Simulation summary

crystal & symmetry & case & functional & remark & result & measured \\
\hline
MgHgI$_4$ & P2$_1$/m & ultrathin sheet, 1L & LDA & - & electron effective mass 0.54 m_e & - \\
GaAlPSb & R3m & Mg substituting for Al, 1 in 7 & PBE & doubtful & substitution energy -0.5 eV & - \\
Pb$_2$TeSe & P4/mmm & - & MACE-MPA-0 (machine-learned potential) & doubtful: the cell and its end members may not have kept one structure & energy of mixing from PbSe and PbTe in the Fm-3m structure 35.94 meV/atom & - \\
Ga2TeSe & R3m & sheet, 2 layers & HSE06@PBE & doubtful & electron affinity 4.3 eV & - \\
IrPtSi$_2$ & P2$_1$/m & - & PBEsol & - & density of states within about 0.2 eV of the Fermi level 0.132 states/eV per atom & - \\
Ru & - & (0001) face, 4.3 Å thick & PBE & - & density of states within about 0.2 eV of the Fermi level 1.397 states/eV per atom & - \\
orthorhombic NaO$_4$Cl & - & - & PBE & - & mean electronic relative permittivity 2.168; long-wavelength refractive index (mean over directions) 1.472 & refractive index 1.4617 (orthorhombic, single listed value) \\
HfZr2AlC4 & Pmmm & neutral C vacancy (next to 2 Al, 2 Hf and 2 Zr), 32-atom cell, from the pure elements & PET-OMAD-S (machine-learned potential) & - & formation energy -1.0 eV & - \\